DFT results

compound; system; method; remark; result
H-loss step CH₃CHCH* → CH₃CCH* + H* on the ScSi(010) slab (Sc/Si-terminated, bulk cell edges c < a < b); -; r²SCAN+rVV10//rev-vdW-DF2; "not checked against measurements; the program warned about an electronic state"; reaction energy relative to isolated adsorbed species, without coadsorbate interactions 0.29 eV
dissociation step *Mo(CH₂CHCH₂)(CO) → *Mo(CH₂CHCH₂) + *CO on the (321) facet of Mo; -; rev-vdW-DF2; this method puts whole depositions too far uphill; reaction energy relative to isolated adsorbed species, without coadsorbate interactions 0.36 eV
reaction chain-C6* → 2 CCC* on Al/Ni-terminated NiAl(110); chain-C6: a chain of bare carbon atoms; r²SCAN+rVV10//rev-vdW-DF2; not checked against measurements; reaction energy relative to isolated adsorbed species, without coadsorbate interactions 0.42 eV
non-crystalline Al₂O₃ with 7.2 surface OH groups per square nanometer; "reaction C8H17S* + H* → OctSH at a full inhibitor layer of 1-octanethiol (bound by OctSH + OH* → C8H17S* + H2O; 4.5 per nm²), simulation cell cross-section 1.11 nm²"; optB88-vdW//r²SCAN+rVV10; "r2SCAN+rVV10 missed its lab check on layers' densities and losses; one patch of a glass that a learned potential made; the slab has a lower form"; "energy change of reaction, with the products still adsorbed 0.64 eV; overall reaction energy to the desorbed, non-interacting products 2.25 eV; desorption energy E_des of the gas-phase product 1.61 eV"